Compound, System, Functional, P-wave modulus M as provided to AMSET [GPa]
α-germanium selenide, "temperature: 300, carriers: holes, doping: 19", strained cells' stresses (r²SCAN+rVV10), 56